Computed values

Within DFT (PBEsol), Mn diffusion along the Σ13 (510)[001] symmetric tilt grain boundary in fcc Cu (remark: the same calculation in r2SCAN missed its lab check) is found to have a segregation energy referenced to the solute's lowest-energy site in bulk Cu (negative values favor segregation) of -0.41 eV.
Within HSE06 hybrid DFT, the carbon–magnesium complex (C_O–Mg_Ga) in β-Ga2O3 (charge +2, spin 1/2, on the O site with 3 Ga at a mean 1.91 Å and the Ga site with 6 O at a mean 2.00 Å, about C1 symmetry, nucleus: Ga with 3 O at 1.81 to 1.86 Å and 1 C at 2.01 Å, 2.01 Å from the atom with the most spin) (remark: the isotropic part lacks core polarization) is found to have a ⁶⁹Ga isotropic hyperfine coupling of 62.8 MHz and an axial hyperfine coupling constant b of ⁶⁹Ga (with A∥ = a + 2b) of 15.3 MHz.
Within ωB97M-V/C-PCM//B3LYP-D4, the aqueous Si(OH)2F-GeH3 + HF reaction (Si–Ge cleavage, SiGe cluster model) (microsolvated by 3 extra waters, 1 mol/L etchant, associative route) (remark: this method missed its lab check; the change with temperature is unreliable; ωB97M-V's barriers for Ge and SiGe are far above those from measured etch rates) is found to have a log₁₀(k_TST/s⁻¹) per bond (80 °C, [etchant] = 1 M) of 1.7.
a lone Mn ad-atom on Pd(111) was studied in transition-state theory on PBEsol (remark: the same calculation in r2SCAN+rVV10 missed its lab check on barriers; only a scale, as the barrier is under 3 kT), where its site-to-site jump frequency per path along the easiest direction at 250 °C equals 2.5e+11 s⁻¹ and its site-to-site jump frequency per path along the easiest direction at 400 °C equals 4.1e+11 s⁻¹.
Within harmonic transition-state theory on r2SCAN+rVV10//rev-vdW-DF2, CHC(O)O* + O* → CC(O)O* + OH* on Ir(100) (remark: the same calculation in rev-vdW-DF2 missed its lab check on barriers) is found to have a 200 °C forward rate constant per site at unit coverages, log10(k/s⁻¹) of 6.0, a 300 °C forward rate constant per site at unit coverages, log10(k/s⁻¹) of 7.2, a 400 °C forward rate constant per site at unit coverages, log10(k/s⁻¹) of 8.0 and a log10 of the site-normalized backward rate constant in s⁻¹ at unit coverages, 300 °C of 8.5.
Within DFT (PBEsol), sphalerite-type AlN with Ga and La occupying 4.17% and 4.17% of the cation sublattice, respectively (stress-free, Al44Ga2La2N48 SQS supercell, one configuration) (remark: not checked against measurements) is found to have an energy above the wurtzite phase of 41.4 meV per formula unit.
Within DLPNO-CCSD(T)/CBS//B3LYP-D4 plus ωB97M-V/SMD solvation, the aqueous SiH2(GeH3)-GeH3 + F⁻ reaction (Si–Ge cleavage, SiGe cluster model) (microsolvated by 2 extra waters, 1 mol/L etchant, associative route) (remark: this method missed its lab check; the change with temperature is unreliable; ωB97M-V's barriers for Ge and SiGe are far above those from measured etch rates) is found to have a log₁₀(k_TST/s⁻¹) per bond (80 °C, [etchant] = 1 M) of 0.9.
Within r2SCAN ΔSCF on r2SCAN+rVV10 geometries, a C atom (bonded to 2 H and 2 C; one of 2 alike) of intact adsorbed Mg(EtCp)2 on hydroxylated α-Al2O3(0001), with 15.3 bridging OH per nm² (coverage 0.73 per nm²) (remark: not checked against measurements; partly dissociated, with a bond stretched by over 18%) is found to have a core-level C 1s binding-energy shift (relative to C bonded to 2 H and 2 C in gaseous Mg(EtCp)2) of -2.38 eV, an initial-state part of the C 1s shift (relative to C bonded to 2 H and 2 C in gaseous Mg(EtCp)2) of -1.62 eV and a final-state (screening) part of the C 1s shift (relative to C bonded to 2 H and 2 C in gaseous Mg(EtCp)2) of -0.76 eV.
Within TASK on r2SCAN geometries, O-doped AlSb (F-43m, 5.4×10²⁰ cm⁻³, 3.12% of Sb sites substituted) (periodic neutral doping, host r2SCAN-rVV10 lattice, site symmetry 3m, without spin-orbit coupling) (remark: not checked against measurements) is found to have a calculated ⟨E⟩ − Ev of the minority-spin impurity band in the bandgap of 1.68 eV, a calculated minority-spin in-gap impurity band minimum (energy above the VBM) of 1.30 eV, a calculated height of the minority-spin in-gap dopant band top above the VB edge of 1.84 eV, a band filling of the minority-spin impurity states in the gap of 0.0 %, a percentage oxygen character of the dopant-induced in-gap band in the minority spin channel of 8 % and a weight of the minority-spin in-gap impurity band on the neighbors of O of 24 %.
Within rev-vdW-DF2, OH adsorbed on Al/Ru-terminated RuAl(110) (remark: this method missed its lab check) is found to have an energy of formation from H2O(g) and H2(g) of -0.80 eV.
Within HSE06 hybrid DFT, oxygen vacancy (V_O) close to the interface between amorphous La2O3 and amorphous SiO2 (at a depth of 1.8 Å in amorphous La2O3 from interface 1) (remark: one site in one model; a metastable level; the glass itself may hold the carrier; a nearby site is lower; a lower state of another sort isn't counted; this method missed its lab check) is found to have a (+1/0) charge transition level above the VBM of amorphous La2O3 of 4.18 eV.
Zr on Zn's site in MgZn7Se8 in F-43m (an ordered alloy, on the 4b site with 4 Se neighbours at a mean 2.47 Å, with the pure elements as reservoirs) was studied in HSE06 hybrid DFT (remark: a hybrid suits this metal reservoir poorly; not checked against measurements), where its E_form (EF at midgap) equals 0.06 eV, its lowest-formation-energy charge state at midgap equals 2 e, its charge-state +2 formation energy (EF at the VB maximum) equals -2.44 eV, its charge-state +1 formation energy (EF at the VB maximum) equals -1.12 eV and its charge-state 0 formation energy (EF at the VB maximum) equals 1.15 eV.